| formula | symmetry | functional | computed band gap [eV] |
|---|---|---|---|
| MoCoRhCu | I-4m2, No. 119 | HSE03 | 0.0 |